Simulation summary

Q: What does hybrid DFT (HSE06) give for InGaSe2 [No. 15]?
A: The computed band gap is 0.90 eV.

Q: What does DFT (LDA) give for Cd2Be2SSe3 [No. 156]?
A: The computed band gap is 0.91 eV.

Task: estimate the vdW-DF-cx result for NbNiGe [No. 139].
Answer: computed band gap 0.00 eV

Q: What does DFT-PBEsol give for SrGa3 [No. 166]?
A: The computed band gap is 0.00 eV.

Q: What does DD-r2SCANH give for Y2S3 [P-3m1]?
A: The computed band gap is 3.41 eV.
When Y2S3 (monoclinic, P21/m) is measured, the band gap is 2.58 eV.

Task: estimate the mBEEF result for Mg3Cu2 [P-3m1].
Answer: computed band gap 0.00 eV

Task: estimate the DFT-PBEsol result for C49 TiSi2 (+4.5% uniaxial strain along [001]).
Answer: computed band gap 0.00 eV
In the lab, unstrained TiSi2 (C49, Cmcm) shows a band gap of 0 eV (metallic, no gap).

Task: estimate the SCAN0 result for BeCd3Te4 [No. 156].
Answer: computed band gap 2.59 eV

Q: What does DFT-PBEsol give for BaMgGa2Al [No. 119]?
A: The computed band gap is 0.00 eV.

Task: estimate the WC result for K6O2S [No. 162].
Answer: computed band gap 0.99 eV

Task: estimate the r2SCAN0 result for VCdBr4 [No. 12].
Answer: computed band gap 4.24 eV

Q: What does PBEsol+DMFT give for IrCo3Al4 [No. 123]?
A: The computed band gap is 0.00 eV.

Q: What does hybrid DFT (HSE06) give for GeSe2 [No. 92]?
A: The computed band gap is 1.99 eV.
Measurements on GeSe2 (amorphous) find an optical gap of 2.25 eV.

Task: estimate the r2SCAN+D3(BJ)+SOC result for Sc3ZrCu2 [No. 123].
Answer: computed band gap 0.00 eV

Task: estimate the hybrid DFT (HSE06) result for Cd5SSe2Te2 [No. 107].
Answer: computed band gap 0.00 eV

Task: estimate the revM06 result for In5As4Sb [I-4].
Answer: computed band gap 1.56 eV

Q: What does AK13 give for CsCl-type H4NF (+4.5% shear strain between [110] and [001])?
A: The computed band gap is 8.70 eV.

Q: What does hybrid DFT (HSE06) give for V4Cr [No. 166] (+2.25% shear strain between [11-20] and [0001])?
A: The computed band gap is 0.00 eV.

Q: What does hybrid DFT (HSE06) give for D022 VPd3 [No. 139] (+1% biaxial strain in the (001) plane)?
A: The computed band gap is 0.00 eV.

Task: estimate the DFT (r2SCAN) result for Cs2MoF5 [No. 123] (-0.75% biaxial strain in the (001) plane) (remark: not the ground state).
Answer: computed band gap 1.95 eV

Task: estimate the DFT-PBEsol result for Mg2Si2PSbAs2 [No. 5] (-1.5% biaxial strain in the (001) plane).
Answer: computed band gap 0.76 eV

Task: estimate the ωB97X result for KSc2F7 [No. 65].
Answer: computed band gap 13.84 eV

Q: What does TASK give for cubic Cs2NaAlF6 [Fm-3m] (-1% biaxial strain in the (001) plane)?
A: The computed band gap is 10.72 eV.

Task: estimate the rMS-RPBEl result for Cs6Au4BrCl [No. 139].
Answer: computed band gap 2.16 eV